Computed values

## Mo3CP2 (space group R32)
DFT (PBE) results
DOS within ~0.4 eV of EF: 0.434 states/eV per atom

## Co3Ni2Si10 (space group C2/m, #12), neutral silicon vacancy defect (site 3 of 5), 45-atom cell
DFT (PBEsol) results
DOS within ~0.4 eV of EF: 0.297 states/eV per atom

## Ga3P2Sb (space group P3m1)
DFT (PBEsol) results
DOS within ~0.4 eV of EF: 0.061 states/eV per atom

## Mo2WVS8 (space group Pmm2, #25)
r²SCAN+D3(BJ) results
DOS within ~0.4 eV of EF: 0.226 states/eV per atom
E_mix (ref. W3VS8 and Mo3VS8, both Pmm2): -0.559 meV atom⁻¹